DFT results

bare Ag(111), ordered monolayer of the thiol C18H38S (R-SH → RS* + ½ H2, R = octadecyl), 5.56 molecules per nm², 2 per cell by rev-vdW-DF2 (remark: this kind of calculation missed its lab check; without the metal adatoms that real thiolates bind) -> monolayer thickness (from the uncoated surface's top atom to the molecules', not counting H) 24.2 Å
unmodified copper (111), ordered monolayer of the phosphonic acid C10H6F17O3P (R-PO(OH)2 → RPO3* + H2, R = 1H,1H,2H,2H-perfluorodecyl), molecular coverage 3.04 nm⁻², 1 per periodic cell by rev-vdW-DF2 (remark: this kind of calculation missed its lab check) -> monolayer thickness (from the uncoated surface's top atom to the molecules', not counting H) 13.8 Å
pristine (100) face of TiN, ordered monolayer of the thiol C12H26S (R-SH → RS* + ½ H2, R = dodecyl), molecular coverage 3.74 nm⁻², 1 per periodic cell by rev-vdW-DF2 (remark: this kind of calculation missed its lab check) -> monolayer thickness (from the uncoated surface's top atom to the molecules', not counting H) 11.4 Å
bare (0001) surface of α-Al2O3, ordered monolayer of the carboxylic acid C7H6O2 (R-COOH → RCOO* + H*, R = phenyl, H* on a surface anion), molecular coverage 5.11 nm⁻², 2 per periodic cell by rev-vdW-DF2 (remark: this kind of calculation missed its lab check) -> monolayer thickness (from the uncoated surface's top atom to the molecules', not counting H) 7.1 Å
bare monoclinic HfO2(001) substrate, ordered monolayer of the thiol C4H10S (R-SH → RS* + H*, R = butyl, H* on a surface anion), molecular coverage 3.79 nm⁻², 1 per periodic cell by rev-vdW-DF2 (remark: this kind of calculation missed its lab check) -> monolayer thickness (from the uncoated surface's top atom to the molecules', not counting H) 4.7 Å
bare W(110), ordered monolayer of the alkyne C8H6 (R-C≡CH → RCC* + ½ H2, R = phenyl), 4.72 molecules per nm², 2 per cell by rev-vdW-DF2 (remark: this kind of calculation missed its lab check) -> monolayer thickness (from the uncoated surface's top atom to the molecules', not counting H) 5.9 Å
bare Cu2O(111), ordered monolayer of the thiol C11H24OS (R-SH → RS* + H*, R = 11-hydroxyundecyl, H* on a surface anion), 3.23 molecules per nm², 1 per cell by rev-vdW-DF2 (remark: this kind of calculation missed its lab check; a non-stoichiometric surface may be more stable; includes a rearrangement of the surface) -> monolayer thickness (from the uncoated surface's top atom to the molecules', not counting H) 10.8 Å
unmodified molybdenum (110), ordered monolayer of the thiol C10H5F17S (R-SH → RS* + ½ H2, R = 1H,1H,2H,2H-perfluorodecyl), molecular coverage 2.38 nm⁻², 1 per periodic cell by rev-vdW-DF2 (remark: this kind of calculation missed its lab check) -> monolayer thickness (from the uncoated surface's top atom to the molecules', not counting H) 11.1 Å
clean anatase TiO2(101) surface, ordered monolayer of the carboxylic acid C12H24O2 (R-COOH → RCOO* + H*, R = undecyl, H* on a surface anion), molecular coverage 5.17 nm⁻², 2 per periodic cell by rev-vdW-DF2 (remark: this kind of calculation missed its lab check) -> monolayer thickness (from the uncoated surface's top atom to the molecules', not counting H) 14.1 Å
unmodified platinum (111), ordered monolayer of the thiol C4H10S (R-SH → RS* + ½ H2, R = butyl), molecular coverage 4.28 nm⁻², 2 per periodic cell by rev-vdW-DF2 (remark: this kind of calculation missed its lab check) -> monolayer thickness (from the uncoated surface's top atom to the molecules', not counting H) 5.8 Å
unmodified cobalt (0001), ordered monolayer of the sulfonic acid C4H10O3S (R-SO3H → RSO3* + ½ H2, R = butyl), molecular coverage 3.81 nm⁻², 1 per periodic cell by rev-vdW-DF2 (remark: this kind of calculation missed its lab check) -> monolayer thickness (from the uncoated surface's top atom to the molecules', not counting H) 6.6 Å
bare monoclinic WO3(001) substrate, ordered monolayer of the carboxylic acid C19H38O2 (R-COOH → RCOO* + H*, R = octadecyl, H* on a surface anion), molecular coverage 1.84 nm⁻², 1 per periodic cell by rev-vdW-DF2 (remark: this kind of calculation missed its lab check; protons moved, so the layer isn't quite the equation's product) -> monolayer thickness (from the uncoated surface's top atom to the molecules', not counting H) 8.3 Å
α-quartz SiO2(0001) with 9.7 geminal silanols per nm², ordered monolayer of the aminosilane C22H49NSi (O-H* + R-SiMe2(NMe2) → O-SiMe2R* + HNMe2, R = octadecyl), 2.44 molecules per nm², 2 per cell by rev-vdW-DF2 (remark: this kind of calculation missed its lab check) -> monolayer thickness (from the uncoated surface's top atom to the molecules', not counting H) 13.0 Å